RbAuC$_2$N$_2$ (R$\bar{3}$, #148), -0.8% biaxial strain in the (0001) plane by PBEsol+D3(BJ) → theoretical bandgap 3.25 eV
ordered In$_{0.5}$Ga$_{0.5}$Te (P$\bar{6}$m2, #187) by SevenNet-0+D3(BJ) (machine-learned potential) → elastic stiffness constant C$_{44}$ 3.69 GPa
ordered YBiSe$_{1.5}$Te$_{1.5}$ (Cm, #8) by DFT (LDA) → theoretical E$_g$ (direct) 0.908 eV
Ba$_2$InTaO$_6$ (P4/mmm, #123) by MACE-MPA-0 (machine-learned potential) → elastic stiffness constant C$_{44}$ 72.28 GPa, Poisson's ratio (Hill) 0.255, isotropic aggregate V$_P$ 5.711 km s⁻¹, aggregate shear-wave velocity V$_S$ 3.276 km s⁻¹, Θ$_D$ (elastic) 439.9 K